First-principles data

* CuMnP2S6 (space group C2): r²SCAN+rVV10 energy above hull 25 meV/atom, cohesive energy 3.78 eV/atom, density 3.14 g/cm³
* hexagonal Ta$_{4}$AuC$_{2}$S (space group #187): DFT-r2SCAN resistivity times mean free path along worst axis 39.9 ×10⁻¹⁶ Ω m²
* monoclinic Tl$_{3}$NpPu$_{2}$Te$_{6}$ (space group #12): r²SCAN+rVV10 nearest neighbours (Np–Te) 3.15 Å, nearest neighbours (Pu–Te) 3.15 Å, nearest neighbours (Tl–Te) 3.44 Å
* Ca2PtSi2 (space group P4/mbm): DFT-r2SCAN colour CIELAB (L*) 69, colour CIELAB (a*) 1, colour CIELAB (b*) -3, colour CIELAB (C*) 4
* monoclinic Ga$_{2}$GeBr$_{8}$ (space group #12): r²SCAN+rVV10 mean Bader charge (Ga) 1.40 e, mean Bader charge (Ge) 1.02 e, mean Bader charge (Br) -0.48 e
* cubic Ni3AuN (space group Pm-3m): DFT-r2SCAN sizes of spin moments (with spin-orbit coupling, Ni) 0.21 μB, net spin moment (with spin-orbit coupling) 0.69 μB per formula unit
* monoclinic Ba$_{2}$GeSb$_{2}$ (space group #14): r²SCAN+rVV10 electron mass (at 7° from c) 0.25 m_e, electron mass (along b) 0.91 m_e, electron mass (at 7° from the normal to the bc plane) 1.3 m_e
* C26H38Cl2N2O4Ru2 (space group P-1): r²SCAN+rVV10 field gradient Vzz (N) 8.58 ×10²¹ V/m², field gradient's asymmetry (N) 0.67, quadrupole coupling size (N) 4.24 MHz, highest NQR line (N) 3.89 MHz, field gradient Vzz (Ru) 7.23 ×10²¹ V/m², field gradient's asymmetry (Ru) 0.71